| Crystal | Symmetry | System | Theory | Remark | Result |
|---|---|---|---|---|---|
| tantalum hemicarbide (Ta2C) | P-3m1 | substitutional tin impurity at the carbon site, rich limits set by the pure elements or spontaneous vacancies, ignoring other compounds | RPBE on r2SCAN geometries | not checked against measurements | solution energy (Ta-rich, Sn from bulk Sn) 7.25 eV; solution energy (C-rich, Sn from bulk Sn) 9.23 eV |
| interstitial Al in amorphous GeSe2 | - | charge +1, Fermi level at mid-gap, mean over cells' lowest sites | HSE06 on r2SCAN geometries | not checked against measurements; a learned potential made the glass; the guest binds to a flaw of the glass in some cells | solution energy (against a free Al atom) -5.11 eV |
| interstitial P in amorphous Mo2C | - | relaxed from the largest voids, mean over sites | PBEsol on r2SCAN geometries | not checked against measurements; a learned potential made the glass | solution energy (against bulk P) -0.53 eV |
| tantalum carbide (TaC) | Fm-3m | substitutional lanthanum impurity at the tantalum site | optB86b-vdW on r2SCAN geometries | not checked against measurements | solution energy (against bulk La and bulk Ta) 4.00 eV |
| amorphous phase of GeO2 | - | one H2O molecule, at one cell's lowest site, centred 2.51 Å from the nearest atom of the undisturbed glass, closest contact H to O 1.62 Å | PBE0-D3(BJ) on r2SCAN+rVV10 geometries | not checked against measurements; a learned potential made the glass | solution energy (from the free gas, negative if bound) -0.87 eV |
| tantalum disilicide (TaSi2) | P6222 | substitutional scandium impurity at the silicon site | PBEsol on r2SCAN geometries | not checked against measurements | solution energy (against bulk Sc and bulk Si) 1.50 eV |
| vanadium nitride (VN) | P-6m2 | substitutional iron impurity at the nitrogen site, rich limits set by the pure elements or spontaneous vacancies, ignoring other compounds | RPBE on r2SCAN geometries | not checked against measurements | solution energy (V-rich, Fe from bulk Fe) 5.12 eV; solution energy (N-rich, Fe from bulk Fe) 7.07 eV |
| ZrN | Fm-3m | interstitial Cd | RPBE on r2SCAN geometries | not checked against measurements; it pushes an atom of N off its site | solution energy (against bulk Cd) 11.23 eV |
| dinickel silicide (Ni2Si) | Pnma | one Br atom captured by the Ni monovacancy, the lowest of the inequivalent Ni sites, Br next to 9 Ni and 1 Si, one Si atom moved from its own site to a site of Ni, including the vacancy's formation, Br taken from HBr with release of H2, removed Ni referred to the pure element | r2SCAN | not checked against measurements | solution energy (without zero-point energy) 6.31 eV; solution energy (with zero-point energy) 6.31 eV |
| titanium nitride (TiN) | Fm-3m | substitutional calcium impurity at the titanium site, rich limits set by the pure elements or spontaneous vacancies, ignoring other compounds | r2SCAN | not checked against measurements | solution energy (Ti-rich, Ca from bulk Ca) 1.33 eV; solution energy (N-rich, Ca from bulk Ca) -0.89 eV |
| rhodium aluminide (RhAl) | Pm-3m | substitutional yttrium impurity at the aluminum site | RPBE on r2SCAN geometries | not checked against measurements | solution energy (against bulk Y and bulk Al) 1.47 eV |
| NbC | Fm-3m | F trapped at a vacancy of Nb, F next to 5 Nb and 7 C, host C displaced off the lattice sites, including the vacancy's formation, F taken from F2 gas, removed Nb referred to the pure element | r2SCAN | not checked against measurements; the defect's cell may have distorted, which slightly raises its energy | solution energy (without zero-point energy) 2.25 eV; solution energy (with zero-point energy) 2.27 eV |
| molybdenum disilicide (MoSi2) | I4/mmm | one S atom captured by the Si monovacancy, S next to 5 Mo and 9 Si, including the vacancy's formation, S taken from S2 gas, removed Si referred to the pure element | r2SCAN+rVV10 on rescaled r2SCAN geometries | not checked against measurements; vacancy energies converge slowly with the cell's size in this crystal | solution energy (without zero-point energy) 0.84 eV; solution energy (with zero-point energy from r2SCAN) 0.87 eV |
| tantalum nitride (TaN) | P-62m | substitutional zinc impurity at the nitrogen site, rich limits set by the pure elements or spontaneous vacancies, ignoring other compounds | RPBE on r2SCAN geometries | not checked against measurements; may not be converged with the cell's size | solution energy (Ta-rich, Zn from bulk Zn) 5.35 eV; solution energy (N-rich, Zn from bulk Zn) 7.31 eV |
| interstitial Ag in amorphous Zr2Al2O7 | - | charge +2, Fermi level at mid-gap, mean over cells' lowest sites | r2SCAN+rVV10 on r2SCAN geometries | not checked against measurements; a learned potential made the glass | solution energy (against bulk Ag) 3.15 eV; solution energy (against a free Ag atom) -0.02 eV |
| RuO2 | P42/mnm | interstitial N, most stable site, N takes a site of O and pushes that atom out, N next to 1 O, host O displaced off the lattice sites, N taken from NH3 with release of H2 | PBEsol on rescaled r2SCAN geometries | not checked against measurements; run without spin, though r2SCAN would give the crystal moments | solution energy (without zero-point energy) 4.83 eV; solution energy (with zero-point energy from r2SCAN) 4.43 eV |
| tungsten (W) | Pm-3n | interstitial iodine, most stable site, I next to 9 W, host W displaced off the lattice sites, I taken from I2 gas | r2SCAN+rVV10 on rescaled r2SCAN geometries | not checked against measurements; the small cell strains the interstitial, raising its energy | solution energy (without zero-point energy) 11.94 eV; solution energy (with zero-point energy from r2SCAN) 11.97 eV |
| amorphous phase of In2O3 | - | one H2 molecule, at one cell's lowest site, centred 2.08 Å from the nearest atom of the undisturbed glass, closest contact H to O 1.89 Å | PBE0-D3(BJ) on r2SCAN+rVV10 geometries | not checked against measurements; a learned potential made the glass; for the intact gas, which may also react with the glass | solution energy (from the free gas, negative if bound) 0.29 eV |
| amorphous phase of GeSe2 | - | one Cl2 molecule, at one cell's lowest site, centred 3.25 Å from the nearest atom of the undisturbed glass, closest contact Cl to Se 2.69 Å | r2SCAN+rVV10 | not checked against measurements; a learned potential made the glass; for the intact gas, which may also react with the glass; the gas is partly an ion, which semilocal DFT favours | solution energy (from the free gas, negative if bound) -0.70 eV; zero-point correction to the solution energy 0.02 eV |
| added cobalt atom in sp²-hybridized amorphous BN | - | charge 0, mean over cells' lowest sites | r2SCAN | not checked against measurements; the glass is a bond-switching model; the glass settled further in some cells; charge or spin leaves the guest in some cells; an electronic state is unsure | solution energy (against bulk Co) 1.58 eV; solution energy (against a free Co atom) -3.04 eV |
| hafnium nitride (HfN) | Fm-3m | substitutional iridium impurity at the nitrogen site, rich limits set by the pure elements or spontaneous vacancies, ignoring other compounds | optB86b-vdW on r2SCAN geometries | not checked against measurements | solution energy (Hf-rich, Ir from bulk Ir) 3.28 eV; solution energy (N-rich, Ir from bulk Ir) 4.94 eV |
| interstitial Ir in amorphous Y2Si2O7 | - | charge 0, mean over cells' lowest sites | HSE06 on r2SCAN geometries | not checked against measurements; a learned potential made the glass; the glass settled further in some cells | solution energy (against a free Ir atom) -2.46 eV |
| WC | P-6m2 | interstitial Sn | r2SCAN | not checked against measurements; it pushes an atom of C off its site | solution energy (against bulk Sn) 14.06 eV |
| titanium trialuminide (TiAl3) | I4/mmm | substitutional scandium impurity at the titanium site, rich limits set by the pure elements or spontaneous vacancies, ignoring other compounds | RPBE on r2SCAN geometries | not checked against measurements | solution energy (Ti-rich, Sc from bulk Sc) 0.31 eV; solution energy (Al-rich, Sc from bulk Sc) -1.25 eV |